- ferroelectric LiNbO3 (R3c), Ag on Li's site: r2SCAN Bader charge of the Ag atom in charge state +4 1.57 e, Bader charge of the Ag atom in charge state +3 1.41 e, Bader charge of the Ag atom in charge state +1 1.03 e, Bader charge of the Ag atom in charge state 0 0.69 e